DD-RSH-CAM gives a H substitutional on O in rhombohedral YOF (R-3m) (remark: this charge state isn't settled) a closest hydrogen–yttrium distance, charge state -2 of 2.22 angstrom, an off-center distance of the H dopant, charge state -2 of 1.82 angstrom, a closest hydrogen–yttrium distance, charge state -3 of 2.21 angstrom and an off-center distance of the H dopant, charge state -3 of 1.80 angstrom.
DD-RSH-CAM predicts that a H substitutional on O in cubic Y2O3 (Ia-3) (remark: this charge state isn't settled) has a closest hydrogen–yttrium distance, charge state -2 of 2.30 angstrom and an off-center distance of the H dopant, charge state -2 of 2.33 angstrom.